We ran r2SCAN+rVV10 on a single Ir adatom on monolayer MoSe₂ and found that its d_min(adatom–Se) at the saddle point of the lowest-energy hopping path is 2.35 Å, its height h at the TS of the most favorable hop, above the top atom of the clean surface is 1.66 Å, its net Bader charge at the saddle point of the lowest-energy hopping path is -0.03 e and its magnitude of the Hirshfeld atomic spin population N↑ − N↓ of the adatom at the easiest hop's saddle point is 0.74 μ_B.